Task: estimate the PBE result for the (110) surface of zircon gadolinium vanadate (film 5.1 angstroms in thickness).
Answer: net spin moment 1.17 μB per atom

Task: estimate the RPBE result for the (001) surface of rutile VO2 (space group P42/mnm) (4.3 Å film).
Answer: net spin moment 0.11 μB per atom